Simulation summary

formula & space group & functional & result \\
\hline
pyrite-type PdSe$_2$ & - & r2SCAN meta-GGA & magnetic moment 0.00 μB per atom \\
LaAgAl$_3$ & I4mm & r2SCAN meta-GGA & phonon-limited resistivity at 300 K along the best direction in r2SCAN 16.15 μΩ cm; ratio of the highest to the lowest resistivity by direction in r2SCAN 1.54; phonon-limited resistivity at 77 K by Ziman's formula in r2SCAN 2.96 μΩ cm; rise of the phonon-limited resistivity with temperature at 300 K in r2SCAN 0.37 % per K; Drude lifetime of the electrons at 300 K in r2SCAN 16.6 fs; plasma energy in r2SCAN 4.01 eV \\